hybrid DFT (HSE06) predicts that In2Ga2S5Se (C2, monoclinic) (remark: doubtful: the cell isn't fully relaxed) has an average electron effective mass of 0.09 m0.

r2SCAN-L gives RbNaCu2H4 (F-43m) an average electron effective mass of 0.55 m0.

rVV10 predicts that Kr (P6_3/mmc, hexagonal) has an average electron effective mass of 0.43 m0. Measurements on Kr (solid, Fm-3m) find an electron mass of 0.5 m_e (from Wannier series of methyl iodide impurity, impurity absorption spectra).

PBEsol+D3 predicts that CsClF6 (R-3, rhombohedral) (remark: doubtful) has an average electron effective mass of 3.17 m0.

rev-vdW-DF2 predicts that HfSn4Se10 (P-3m1) (-0.5% biaxial strain in the (0001) plane) has an average electron effective mass of 0.40 m0.

hybrid DFT (HSE06) predicts that Ga2Se2Te (I4_1md, tetragonal) (remark: doubtful) has an average electron effective mass of 0.39 m0.

DFT (r2SCAN) predicts that LiAuH2 (R-3m) has an average electron effective mass of 0.11 m0.

DFT-PBEsol gives Mn3WO6 (R-3, rhombohedral) (uniaxially strained by -1.5% along [11-20]) (remark: not the ground state; doubtful: the gap is so narrow that the bands may be inverted) an average electron effective mass of 1.66 m0.

HSE06+D3(BJ) gives C4H3Cl2NS (P2_1/c, monoclinic) (at a pressure of 6 GPa) an average electron effective mass of 1.12 m0.

r2SCAN+rVV10 predicts that W2S3Se (Cm, monoclinic) (+2.4% biaxial strain parallel to (100), zero out-of-plane strain) (remark: doubtful) has an average electron effective mass of 0.42 m0.

GFN1-xTB (tight binding) gives W2Mo2SSe7 (P3m1, trigonal) (+1.5% biaxial strain parallel to (0001), zero out-of-plane strain) (remark: doubtful: it relaxed to a cell whose proportions differ from the given one's by over 8%) an average electron effective mass of 0.91 m0.

mBJ gives Cd3BeTe4 (R3m) an average electron effective mass of 0.17 m0.

PBEsol+D3(BJ) predicts that C6N4 (P21/c) (-0.8% biaxial strain in the (010) plane) has an average electron effective mass of 1.49 m0.

hybrid DFT (HSE06) gives Föppl-structure LiO an average electron effective mass of 0.83 m0.

HISS+SOC gives MgCd2Te3 (C2) (+3% shear strain between [100] and [010]) an average electron effective mass of 0.12 m0.

DFT (r2SCAN) gives InGaS2 (P3m1) an average electron effective mass of 0.21 m0.

DFT (r2SCAN) gives NaTaF6 (P4_2/mcm, tetragonal) (strained +6.75% in shear between [001] and [110]) (remark: doubtful) an average electron effective mass of 6.63 m0.

SCAN gives Ga2ScAlO6 (C2/m) (on the lattice of Lu2ScAlO6) an average electron effective mass of 0.32 m0.

DFT (LDA) predicts that S2As2O9 (P2_1/c, monoclinic) (at a pressure of 2 GPa) (remark: doubtful: the result may have an error that comes from the set-up or the analysis) has an average electron effective mass of 1.65 m0.

PBEsol+SOC gives Li2MnSiSe4 (I-42m) an average electron effective mass of 1.66 m0.

rVV10 predicts that C17H15AsO4 (P1, triclinic) (remark: doubtful: the cell isn't fully relaxed) has an average electron effective mass of 3.48 m0.

DFT-PBEsol gives La2BiAsO4Te2 (Amm2) (remark: doubtful: the gap is so narrow that the bands may be inverted) an average electron effective mass of 0.14 m0.

hybrid DFT (HSE06) gives tetragonal CaTiO3 (I4/mcm, tetragonal) (ε = +1.5% along [110], all other strain components zero) (remark: doubtful) an average electron effective mass of 0.77 m0.

PBEsol+U gives delafossite ScCuO2 (R-3m, rhombohedral) (+4.5% biaxial strain parallel to (0001), zero out-of-plane strain) an average electron effective mass of 0.88 m0.

DFT-PBEsol predicts that V2OH2F2 (C2/c) (+1.2% shear strain between [010] and [001]) has an average electron effective mass of 2.08 m0.

HSE06+D3 predicts that InS (P6_3/mmc, hexagonal) (at a pressure of 8 GPa) (remark: doubtful) has an average electron effective mass of 0.44 m0. When InS (orthorhombic, Pnnm) at ambient pressure is measured, the electron mass is 0.4 m_e.

HSE06+D3(BJ) gives Ge3H10Cl2N2O4 (P-1) an average electron effective mass of 1.46 m0.

DFT (r2SCAN) gives LiVSe2 (R3m) (+1.5% biaxial strain in the (0001) plane) an average electron effective mass of 0.98 m0.

MS2 predicts that SnTeSe4 (C2/m, monoclinic) has an average electron effective mass of 0.31 m0.

GLLB-SC gives wurtzite CdTe (P6_3mc, hexagonal) (strained +3% in shear between [0001] and [11-20]) an average electron effective mass of 0.08 m0. When unstrained CdTe (zincblende, F-43m) is measured, the electron mass is 0.11 m_e (300 K).

SCAN+rVV10 predicts that C10H16N2O3Se4 (C2/c, monoclinic) has an average electron effective mass of 4.87 m0.

DFT (r2SCAN) predicts that Cd2Zn2Se3Te (C2, monoclinic) has an average electron effective mass of 0.10 m0.